Computed values

bare tetragonal SrTiO3(001), TiO2-ended, etch step *OH + *OH → *O + H2O(g) (H2O forming from OH and a neighbouring OH; once the site has reacted with 2 HCl), 1.21 nm² cell / RPBE//r²SCAN+rVV10 (remark: not checked against measurements; the initial surface may have a lower form) / reaction energy (to the separated products): 0.98 eV / reaction energy (to the adsorbed products, before desorption): 0.57 eV
Cl on O's site in amorphous InGaZnO4 of low density (4.75 g/cm³), at an O site originally bonded to Ga at 1.83 Å, Zn at 2.00 Å, In at 2.06 Å / r2SCAN (remark: a learned potential made the glass; not checked against measurements; one site in one model) / Fermi level, counted upwards from the conduction band minimum, at which the ion takes two electrons and parts into a neutral O vacancy and a distant ion (charge +1): 0.24 eV
otherwise clean Si(001)-(2×1) surface whose top layer is Ge, reaction CH2CH(CH3)2* → H* + CH2C(CH3)2(g) (β-hydride elimination; the group's β H atom goes to a surface Ge atom that is two bonds from its site) at the two atoms of one dimer (Ge-CH2CH(CH3)2 and Ge-H), 2.36 nm² supercell / rev-vdW-DF2//r²SCAN+rVV10 (remark: not checked against measurements; a state with two lone dangling bonds may have a lower, spin-polarized form) / reaction energy (to the separated products): 1.87 eV / reaction energy (to the adsorbed products, before desorption): 0.81 eV / desorption energy of the gaseous product: 1.06 eV
tellurobismuthite (bismuth telluride), Ta in an interstitial position / r²SCAN+rVV10 (remark: the spin is unsure; a lower state may be missing) / local moment on the Ta atom (charge +1, in its PAW sphere): 0.99 μB
amorphous mixed oxide of indium, gallium and zinc in the atomic proportions 2:1:1, O atom (neighbours Zn at 1.91 Å (which has 3 O), Zn at 1.97 Å (4 O), In at 2.15 Å (5 O), Zn at 2.19 Å (5 O)), undefected host, quenched structure no. 7, broadening width 1 eV, energies corrected to reproduce the experimental peak in ZnO / LAK with a full core hole on r²SCAN geometries (remark: such values missed their lab check; a learned potential made the glass) / onset of the O K-edge absorption (where the cross-section reaches 0.25 Mb): 531.85 eV / centroid of the O K-edge absorption (over 528 to 548 eV): 538.19 eV / peak energy of the O K-edge absorption (1st of 3 peaks): 533.4 eV / peak energy of the O K-edge absorption (2nd of 3 peaks): 537.8 eV / peak energy of the O K-edge absorption (3rd of 3 peaks): 542.1 eV
t-phase HfO₂ (P42/nmc) doped with 6.25% Al (cation-site basis) and 3.12% H (anion-site basis), relaxed lattice parameters and positions (zero stress), one Hf₃₀Al₂O₆₂H₂ SQS, no configurational averaging / LDA (remark: not checked against measurements; the tetragonal cell is distorted, and is tetragonal only on average; the cell is held, and may deform if free) / mean optical permittivity: 5.12
formation of cyclo[CCHCHCHCH]* and H* from a chemisorbed Cp ligand on Ir(100) / optB88-vdW//rev-vdW-DF2 (remark: not checked against measurements) / reaction energy (each species adsorbed separately): 0.60 eV
α-Al₂O₃(0001), chlorinated, 5.1 terminal Cl plus 5.1 bridging OH per nm², reaction O-H* + Hf(NEtMe)4 → O-Hf(NEtMe)3* + HNEtMe (first ligand exchange), 1.37 nm² surface cell / r²SCAN+rVV10 (remark: not checked against measurements; other bonds change too) / reaction energy (from the separated reactants to the separated products): 0.24 eV / reaction energy (from the separated reactants to the adsorbed products, before desorption): -0.43 eV / desorption energy of the gaseous product: 0.67 eV
interstitial copper within the layer of free-standing single-layer 2H-MoSe₂ / HSE06 (remark: the same atoms are lower as another defect; the spin is unsure; such sites, shapes and spins missed their lab check) / net spin moment (charge +1): 2 μB
elementary step CH₃C(CH₃)NCHCH* + * → CH₃CCH₃* + CHCHN* on Al-terminated NiAl(100) / harmonic transition-state theory on RPBE//rev-vdW-DF2 / log10 of the forward rate constant in s⁻¹ (200 °C): 3.1 / log10 of the forward rate constant in s⁻¹ (300 °C): 4.9 / log10 of the forward rate constant in s⁻¹ (400 °C): 6.1 / log10 of the backward rate constant in s⁻¹ (300 °C, per site at unit coverages): -1.0
silicon carbodiimide nitride (Si₂CN₄) (Aea2, orthorhombic), Cr in an interstitial position / r²SCAN with HSE06 band edges (remark: a lower state may be missing; less sure for a partly filled d or f shell; an unsure finite-size correction; the host's gap may be too narrow) / transition level above valence band (+2/+1): 2.36 eV / transition level below conduction band (+2/+1): 3.42 eV
H transfer from adsorbed CH₃CH₂CHC to the Si/Ti-terminated C54-TiSi₂(131) surface (unit cell with a < b < c) to give CH₃CHCHC* and H* / optB88-vdW//rev-vdW-DF2 (remark: the same calculation in rev-vdW-DF2 missed its lab check) / activation barrier from the adsorbed reactant: 0.42 eV
O vacancy with 2 N in place of 2 O beside it near the interface of Al2O3 on As-terminated In0.5Ga0.5As(001), a-Al₂O₃, 1.0 Å from interface 1 = upper As-terminated In₀.₅Ga₀.₅As(001) surface in contact with Al₂O₃ / HISS (remark: one site in one model; includes a wider rearrangement of the stack; its depth differs with its charge; not checked against measurements) / passivation reaction energy (negative if exothermic) exchanging atoms with N2 molecules and O2 molecules (Fermi level at mid-gap of In0.5Ga0.5As): 6.82 eV
ferroelectric orthorhombic (Pca2_1) Hf₀.₅Zr₀.₅O₂(111) sandwiched between short-circuited Pt(111) electrodes, abrupt monodomain MFM stack, ordered alloy of 10 cation layers, fcc Pt strained to the ferroelectric's lattice, P with respect to cubic fluorite, layers numbered from tail to head of P / r²SCAN+rVV10 (remark: not checked against measurements; an electrode reconstructed) / mean cation Bader charge in cation plane 7: 2.67 e / mean cation Bader charge in cation plane 8: 2.67 e / mean cation Bader charge in cation plane 9: 2.67 e / mean cation Bader charge in cation plane 10: 2.58 e
amorphous mixed oxide of indium, gallium and zinc in the atomic proportions 1:3:6, Zn atom (bonded to 4 O; 2.81 Å from the defect) at an O vacancy holding one H (charge +1; as H on metal; the missing O was bonded to 1 Ga and 3 Zn; nearest metals Ga at 1.8 Å, Zn at 2.0 Å, Zn at 2.3 Å, Zn at 2.8 Å and Ga at 3.4 Å) / r2SCAN (remark: not checked against measurements; a learned potential made the glass; without the cell's charged background, about 0.2 eV higher per unit of positive charge; with the core hole its sign may differ) / initial-state Zn 1s binding-energy shift (relative to its element's mean in the defect-free film): 0.22 eV / initial-state Zn 1s binding-energy shift (relative to the same atom without the defect): 0.19 eV
In-Ga-O in the amorphous phase (In:Ga at. ratio 2:1), Ga atom (bonded to 5 O at 1.86 to 2.05 Å), pristine, quenched model 8 / LAK on r²SCAN geometries (remark: such values missed their lab check; a learned potential made the glass) / quadrupole coupling C_Q of ⁷¹Ga: -9.0 MHz
wurtzite AlN (P63mc), Hf on Al's site next to Hf on Al's site, charge -1, spin 1/2, about Cs symmetry, nucleus: Al with 4 N at 1.77 to 1.90 Å, 3.32 Å from the atom with the most spin / PBEsol on HSE06 geometries (remark: the isotropic part lacks core polarization) / isotropic ²⁷Al hyperfine coupling a: 33.7 MHz / axial ²⁷Al hyperfine coupling b (A∥ = a + 2b): 2.30 MHz
hydroxylated monoclinic HfO₂(1̄11) surface (2.3 terminal OH/nm², 2.3 bridging OH/nm²), O atom (in C3H8AlO2; bonded to C and Al, and to Hf of the surface) of the adsorbed product of the step O-AlMe(OiPr)* + H2O → O-Al(OH)(OiPr)* + CH4 (earlier: AlMe2(OiPr) monomer binds at O-H and loses Me as CH4), adsorption density 0.76 nm⁻² / r²SCAN ΔSCF on r²SCAN+rVV10 geometries (remark: not checked against measurements; the product may have lower forms) / core-level O 1s binding-energy shift (relative to O bonded to C and Al in gaseous AlMe2(OiPr)): -0.04 eV / initial-state part of the O 1s shift (relative to O bonded to C and Al in gaseous AlMe2(OiPr)): 1.18 eV / final-state (screening) part of the O 1s shift (relative to O bonded to C and Al in gaseous AlMe2(OiPr)): -1.22 eV
gaseous Zr(C16H25NSi)(NMe2)2 (C16H25NSi has SMILES CC(C)(C)[N-][Si](C)(C)[c-]1cc2c(c1)C1CCC2C1), from the crystal with space group Pbca, 8 formula units per primitive cell, an ordered model of a disordered crystal / rev-vdW-DF2 / dipole moment: 1.43 D / mean Zr-N bond length: 2.089 Å / mean Zr-C bond length: 2.547 Å
zircon (ZrSiO₄), Al-for-Si substitution, total spin moment of 2 μB in the +1 charge state and 1 μB in the 0 charge state / HSE06 (remark: the same atoms are lower as another defect; such energies were too low in their lab check) / vertical emission energy if radiative (electron capture at charge +1): 5.24 eV / vertical photoionization energy (hole release from charge +1): 1.22 eV
hydroxylated rutile SnO2(110), with 4.7 terminal OH and 4.7 bridging OH per nm², etch step *Sn + *OH + HF(g) + HF(g) → *Sn-F + HF(g) + H2O(g) (HF turning OH into H2O, with a second HF as the proton's relay), 1.29 nm² surface cell / r²SCAN+rVV10 (remark: sensitive to the slab's thickness; charges from the smooth valence density) / Bader charge of the reacting Sn atom at the transition state: 2.57 e / Bader charge of the reacting O atom at the transition state: -1.33 e
gaseous BeBr, name: beryllium monobromide / binary-encounter-Bethe (BEB) theory on G0W0 levels//ωB97X-D3(BJ) (remark: not checked against measurements) / electron-impact ionization rate coefficient (Maxwellian electrons, kT = 2 eV): 3.3e-16 m³/s / electron-impact ionization rate coefficient (Maxwellian electrons, kT = 3 eV): 2.3e-15 m³/s / electron-impact ionization rate coefficient (Maxwellian electrons, kT = 5 eV): 1.3e-14 m³/s / electron-impact ionization rate coefficient (Maxwellian electrons, kT = 10 eV): 5.8e-14 m³/s
rhombohedral barium titanate (R3m, rhombohedral), Y-for-Ba substitution / DD-RSH-CAM / distance from the Y atom to its nearest neighbour, O (charge +1): 2.25 Å / displacement of the Y atom from the lattice site (charge +1): 0.57 Å / distance from the Y atom to its nearest neighbour, O (charge 0): 2.25 Å / displacement of the Y atom from the lattice site (charge 0): 0.58 Å
B monomer on Pt(111) / r²SCAN+rVV10 (remark: the program warned about an electronic state) / distance to the nearest Pt atom (at the easiest hop's saddle): 1.90 Å / height above the clean surface's outermost atom (at the easiest hop's saddle): 1.04 Å / Bader charge (at the easiest hop's saddle): 0.95 e / magnitude of its Hirshfeld spin moment (at the easiest hop's saddle): 0.00 μB